With GGA-PBEsol, we obtain for cubic Bi₃Sc₄Se (Pm3̄m) (Immm configuration, 50% heteroatomic pairs) a longitudinal sound speed in the polycrystalline material of 3.999 km/s, an isotropic aggregate V_S of 2.241 km/s and a Debye temperature from elastic constants of 254.7 K.
With PET-OMat-S (machine-learned potential), we obtain for cubic PbO (lead(II) oxide) (Fm3̄m) a longitudinal sound speed in the polycrystalline material of 3.666 km/s, an isotropic aggregate V_S of 1.871 km/s and a Debye temperature from elastic constants of 237.2 K.
Calculations on cubic InCr₃ (Pm3̄n) with BEEF-vdW (remark: doubtful: the cell is unstable against strain in DFT) yield a longitudinal sound speed in the polycrystalline material of 5.580 km/s, an isotropic aggregate V_S of 2.513 km/s and a Debye temperature from elastic constants of 351.5 K.
With r²SCAN, we obtain for orthorhombic Pt₃Fe₈Mn (Pmmm) (remark: not the ground state; doubtful: it relaxed to a cell whose proportions differ from the given one's by over 8%) a longitudinal sound speed in the polycrystalline material of 4.656 km/s, an isotropic aggregate V_S of 2.155 km/s and a Debye temperature from elastic constants of 304.8 K.
With PET-OMat-S (machine-learned potential), we obtain for cubic CuTi₄Te₈ (F4̄3m) a longitudinal sound speed in the polycrystalline material of 3.276 km/s, an isotropic aggregate V_S of 1.773 km/s and a Debye temperature from elastic constants of 196.2 K.
Calculations on tetragonal Al₄NPAs₂ (P4̄m2) with GGA-PBEsol yield a longitudinal sound speed in the polycrystalline material of 6.738 km/s, an isotropic aggregate V_S of 3.709 km/s and a Debye temperature from elastic constants of 466.7 K.
Calculations on cubic VKN₂ (Fd3̄m) with PET-MAD-S 1.6 (machine-learned potential) yield a longitudinal sound speed in the polycrystalline material of 7.451 km/s, an isotropic aggregate V_S of 3.537 km/s and a Debye temperature from elastic constants of 458.4 K.
Calculations on full-Heusler Fe₂TiGe (Fm3̄m) with SevenNet-0 (machine-learned potential) yield a longitudinal sound speed in the polycrystalline material of 5.717 km/s, an isotropic aggregate V_S of 2.422 km/s and a Debye temperature from elastic constants of 354.3 K.
Calculations on cubic CuMg₃N (Pm3̄m) with PET-OMat-S (machine-learned potential) yield a longitudinal sound speed in the polycrystalline material of 6.544 km/s, an isotropic aggregate V_S of 3.925 km/s and a Debye temperature from elastic constants of 521.9 K.
With PET-OMat-S (machine-learned potential), we obtain for cubic nickel diphosphide a longitudinal sound speed in the polycrystalline material of 7.259 km/s, an isotropic aggregate V_S of 4.224 km/s and a Debye temperature from elastic constants of 585.2 K.
Calculations on orthorhombic Mn₂Hf₂N (Cmmm) (fixed Hf₂Ti₂N cell) with r²SCAN yield a longitudinal sound speed in the polycrystalline material of 4.174 km/s, an isotropic aggregate V_S of 2.674 km/s and a Debye temperature from elastic constants of 343.0 K.
Calculations on monoclinic Ga₂Al₂InSb₅ (Cm) (ordered Cm structure) with PET-OMat-S (machine-learned potential) yield a longitudinal sound speed in the polycrystalline material of 3.973 km/s, an isotropic aggregate V_S of 2.268 km/s and a Debye temperature from elastic constants of 238.0 K.
Calculations on rock-salt gallium antimonide with PET-MAD-S 1.6 (machine-learned potential) yield a longitudinal sound speed in the polycrystalline material of 3.548 km/s, an isotropic aggregate V_S of 1.826 km/s and a Debye temperature from elastic constants of 212.2 K. Measurements on GaSb (F-43m) find a longitudinal speed of sound of 4.26 km/s (298 K), a transverse speed of sound of 2.52 km/s and a Debye temperature of 266 K.
Calculations on rhombohedral NiCaBr₆ (R3̄) with HSE (remark: doubtful: two programs disagree under PBEsol) yield a longitudinal sound speed in the polycrystalline material of 2.953 km/s.
With vdW-DF, we obtain for ZrFe2Ge (Fm-3m) a longitudinal sound speed in the polycrystalline material of 6.016 km/s, an isotropic aggregate V_S of 3.332 km/s and a Debye temperature from elastic constants of 457.1 K.
Calculations on cubic Mo₃Al (Fm3̄m) with PET-OMat-S (machine-learned potential) yield a longitudinal sound speed in the polycrystalline material of 5.829 km/s, an isotropic aggregate V_S of 2.548 km/s and a Debye temperature from elastic constants of 343.5 K.
Calculations on ZrOs2Sn (Fm-3m) with PET-OMat-S (machine-learned potential) yield a longitudinal sound speed in the polycrystalline material of 4.914 km/s, an isotropic aggregate V_S of 2.663 km/s and a Debye temperature from elastic constants of 342.4 K.
With GGA-PBEsol, we obtain for Ni3Mn3Ga2 (Pmmm) (on the lattice of Ni3Zn3Ga2) a longitudinal sound speed in the polycrystalline material of 5.149 km/s, an isotropic aggregate V_S of 2.716 km/s and a Debye temperature from elastic constants of 392.0 K.
Calculations on cubic Cu₄IrNb (F4̄3m) with HISS yield a longitudinal sound speed in the polycrystalline material of 5.373 km/s, an isotropic aggregate V_S of 2.778 km/s and a Debye temperature from elastic constants of 397.9 K.
Calculations on RhAl (P213) with GGA-PBEsol yield a longitudinal sound speed in the polycrystalline material of 6.295 km/s, an isotropic aggregate V_S of 3.351 km/s and a Debye temperature from elastic constants of 466.5 K.
Calculations on cubic TiSc₃O (Pm3̄m) with SevenNet-l3i5 (machine-learned potential) (remark: not the ground state) yield a longitudinal sound speed in the polycrystalline material of 6.247 km/s, an isotropic aggregate V_S of 3.164 km/s and a Debye temperature from elastic constants of 403.6 K.
Calculations on tetragonal AgZrHf (I4mm) with N12 yield a longitudinal sound speed in the polycrystalline material of 4.153 km/s, an isotropic aggregate V_S of 2.162 km/s and a Debye temperature from elastic constants of 263.2 K.
With r²SCAN, we obtain for orthorhombic Al₄Ga₂AsSb₅ (Pmm2) a longitudinal sound speed in the polycrystalline material of 4.776 km/s, an isotropic aggregate V_S of 2.764 km/s and a Debye temperature from elastic constants of 300.0 K.
With MACE-MPA-0 (machine-learned potential), we obtain for cubic PbPtDy (F4̄3m) (remark: not the ground state) a longitudinal sound speed in the polycrystalline material of 2.901 km/s, an isotropic aggregate V_S of 1.465 km/s and a Debye temperature from elastic constants of 165.5 K.
With BLYP, we obtain for TiMnRhGe (F-43m) a longitudinal sound speed in the polycrystalline material of 5.497 km/s, an isotropic aggregate V_S of 2.820 km/s and a Debye temperature from elastic constants of 389.1 K.
Calculations on cubic AlAu₂Zr (Fm3̄m) with EAM (force field) yield a longitudinal sound speed in the polycrystalline material of 3.474 km/s, an isotropic aggregate V_S of 1.190 km/s and a Debye temperature from elastic constants of 149.8 K.
With GGA-PBEsol, we obtain for trigonal PtSbSe (P3m1) a longitudinal sound speed in the polycrystalline material of 3.004 km/s, an isotropic aggregate V_S of 1.266 km/s and a Debye temperature from elastic constants of 153.7 K.
Calculations on ScMo2AlIn3 (Cm) with GGA-PBEsol yield a longitudinal sound speed in the polycrystalline material of 5.198 km/s, an isotropic aggregate V_S of 2.854 km/s and a Debye temperature from elastic constants of 356.1 K.
With MACE-MPA-0 (machine-learned potential), we obtain for cubic PtHfSr₂O₆ (Fm3̄m) a longitudinal sound speed in the polycrystalline material of 5.798 km/s, an isotropic aggregate V_S of 3.151 km/s and a Debye temperature from elastic constants of 440.3 K.
With PET-OMat-S (machine-learned potential), we obtain for cubic Al₇Ti (Fm3̄m) a longitudinal sound speed in the polycrystalline material of 6.956 km/s, an isotropic aggregate V_S of 3.674 km/s and a Debye temperature from elastic constants of 482.9 K.
Calculations on WMnFeZn (F-43m) (on the lattice of WMnFeAl) with MACE-MPA-0 (machine-learned potential) yield a longitudinal sound speed in the polycrystalline material of 5.186 km/s, an isotropic aggregate V_S of 2.426 km/s and a Debye temperature from elastic constants of 348.3 K.
Calculations on cubic Mn₃Ge (Pm3̄n) (fixed Mo₃Ge cell) with MACE-MPA-0 (machine-learned potential) yield a longitudinal sound speed in the polycrystalline material of 3.278 km/s, an isotropic aggregate V_S of 2.448 km/s and a Debye temperature from elastic constants of 315.3 K.